DFT results

PtTe (space group R$\bar{3}$m, #166) by optB86b-vdW => magnetic moment per atom 0.0 μ_B/atom
sodium pentafluorotellurate(IV) (NaTeF$_{5}$) (space group Pnma, #62) by r2SCAN+rVV10 => magnetic moment per atom 0.0 μ_B/atom
Ca2ZnN (space group Cmcm) by DFT (r2SCAN) => magnetic moment per atom 0.0 μ_B/atom
Mo$_{3}$Sb$_{2}$O$_{12}$ (space group P2$_{1}$/c, #14) by hybrid DFT (HSE06) => magnetic moment per atom 0.0 μ_B/atom
SrPdTeO6 (space group P312) by DFT (r2SCAN) => magnetic moment per atom 0.0 μ_B/atom
KCu2H3P2O8F2 (space group C2/m) by r2SCAN+U (remark: the magnetic order is undecided) => magnetic moment per atom 0.0 μ_B/atom
MgNiIn4 (space group Cmcm) by r2SCAN+rVV10 => magnetic moment per atom 0.0 μ_B/atom
Ti2GaN (space group P63/mmc) by DFT-PBEsol => magnetic moment per atom 0.0 μ_B/atom
La2CdO2 (space group I4/mmm) by DFT (r2SCAN) (remark: the magnetic order is undecided) => magnetic moment per atom 0.0 μ_B/atom
Mo2Se3S (space group P3m1) by r2SCAN+rVV10 => magnetic moment per atom 0.0 μ_B/atom
Pr$_{6}$N$_{5}$ (space group C2/m, #12) by DFT (r2SCAN) (remark: 4f moments left out; the magnetic order is undecided) => magnetic moment per atom 0.1 μ_B/atom
FeMgBr$_{4}$ (space group P$\bar{1}$, #2) by r2SCAN+U => magnetic moment per atom 0.0 μ_B/atom